First-principles data

At the transition-state theory on rev-vdW-DF2//r²SCAN+rVV10 level, the reaction O-H* + Hf(MeCp)2Me2 → O-Hf(MeCp)Me2* + MeCpH (Hf(MeCp)2Me2 = dimethylbis(methylcyclopentadienyl)hafnium) at a full inhibitor layer of acetic acid (bound by AcOH + OH* → C2H3O2* + H2O; 6.7 per nm²), less one molecule per cell, on OH-terminated amorphous HfO2 (6.7 OH nm⁻²) (supercell area 1.19 nm², p_gas = 10 Pa) (remark: not checked against measurements; a higher saddle may lie on the way; a surface atom is drawn up, over an unknown barrier; from a constrained structure, not a true saddle; one patch of a glass that a learned potential made; the true top may be higher; with estimated vibrations) shows a log10 of the site-normalised net rate (s⁻¹) at 150 °C, parallel reactions not considered of -23.4, a log10 of the site-normalised net rate (s⁻¹) at 250 °C, parallel reactions not considered of -19.5 and a log10 of the site-normalised net rate (s⁻¹) at 350 °C, parallel reactions not considered of -16.7.
At the scalar-relativistic CCSD(T) level, an isolated pair of neutral F and Zr atoms (lowest electronic state found, relative to the separate atoms) (remark: not checked against measurements) shows an interatomic potential energy U(r) at r = 0.3 Å of 2854.6 eV, an interatomic potential energy U(r) at r = 0.35 Å of 1940.4 eV, an interatomic potential energy U(r) at r = 0.4 Å of 1368.9 eV, an interatomic potential energy U(r) at r = 0.45 Å of 998.0 eV, an interatomic potential energy U(r) at r = 0.5 Å of 745.4 eV and an interatomic potential energy U(r) at r = 0.6 Å of 425.0 eV.
At the LAK level, tetragonal Hg1 P1 Pd5 (space group #123) (r²SCAN geometry) shows a G/A (ballistic) across (001) of 0.542 ×10¹⁵ S/m², a G/A (ballistic) across (100) of 0.496 ×10¹⁵ S/m², a G/A (ballistic) across (110) of 0.539 ×10¹⁵ S/m², a G/A (ballistic) across (101) of 0.528 ×10¹⁵ S/m² and a G/A (ballistic) across (111) of 0.540 ×10¹⁵ S/m².
According to r2SCAN, Si-rich a-SiN:H (13% H) containing one added Mg atom (charge state +2, averaged over the lowest-energy site in each cell) (remark: this method missed its lab check; the glass is a bond-switching model) has a first-neighbour distance of the Mg atom of 1.99 Å.
At the transition-state theory on optB88-vdW//r²SCAN+rVV10 level, the reaction [CH3S]* + Mo(CO)6 → [CH3S]Mo(CO)5* + CO at a full inhibitor layer of methanethiol (bound by MeSH → CH3S* + ½ H2; 8.1 per nm²) on bare W(110) slab (supercell area 1.48 nm², p_gas = 10 Pa) (remark: not checked against measurements; a higher saddle may lie on the way; a product has no bond to the surface, and might desorb; from a constrained structure, not a true saddle; with estimated vibrations) shows a log10(k_rev/s⁻¹) at 250 °C of -1.7.
At the rev-vdW-DF2 level, the reaction SiCH3* + H* → CH4* + Si* on Si-terminated TiSi(210) (axes b < c < a) (remark: this method missed its lab check; a lower path, on which other bonds change too, may exist) shows a ΔE‡ from the separately adsorbed reactants of 2.09 eV.
According to ωB97X-D3(BJ), gaseous SiHCl(CH3)2 has an electric dipole moment of 2.20 D.
According to transition-state theory on rev-vdW-DF2//r²SCAN+rVV10, triethylaluminium adsorbed on a full inhibitor layer of aniline (bound by aniline → C6H6N* + ½ H2; 1.9 per nm²) on bare Ru(0001) slab (1.57 nm² surface unit cell) (remark: not checked against measurements; with estimated vibrations) has an Arrhenius parameter E_a of molecular desorption at 250 °C of 1.64 eV, a lg(k_des/s⁻¹), molecular desorption, T = 150 °C of 0.3, a lg(k_des/s⁻¹), molecular desorption, T = 250 °C of 4.1 and a lg(k_des/s⁻¹), molecular desorption, T = 350 °C of 6.6.
According to LDA on r²SCAN+rVV10 geometries, the 180° domain wall on (11-20) in wurtzite Zn0.750Ca0.250O (the armchair inversion boundary, one random arrangement of 240 sites) (remark: not checked against measurements) has a domain wall formation energy per unit area of 164 mJ/m² and a mean energy barrier for one-step propagation of a planar domain wall of 90 mJ/m².
According to transition-state theory on rev-vdW-DF2//r²SCAN+rVV10, the reaction [C2H5O]* + MoCl5 → Cl* + [C2H5O]MoCl4 at a full inhibitor layer of ethanol (bound by EtOH → C2H5O* + ½ H2; 6.7 per nm²) on bare (100) face of TiN (supercell area 1.78 nm², p_gas = 10 Pa) (remark: not checked against measurements; each molecule is taken to wait as the bound ion; from a constrained structure, not a true saddle; with estimated vibrations) has a log10 of the reactive sticking probability at 400 °C of -14.5.
At the r2SCAN level, Pd(Si) in diamond cubic Si (neutral charge state) (remark: rough, as its electronic state depends on the k-points; rough, as an atom is too loosely held to be harmonic) shows a smallest eigenvalue of the on-site force-constant matrix of Pd of 9.3 eV/Å², an on-site force constant of Pd along the intermediate principal axis of 9.9 eV/Å² and an on-site IFC of Pd (stiffest axis) of 15.5 eV/Å².
At the RPBE//rev-vdW-DF2 level, the surface step AlH(CH3)2Cl* + RuCl3* → Al(CH3)2Cl* + RuHCl3* on the aluminum-terminated (100) face of RuAl (remark: this method puts whole depositions too far uphill; a bond is so stretched that an adsorbate may be little more than its pieces) shows a reaction energy with each species adsorbed separately of -0.48 eV.